DFT results

According to r2SCAN meta-GGA, NaHSe (Ama2) has a shear modulus of 5.6 GPa and a Young's modulus of 15 GPa.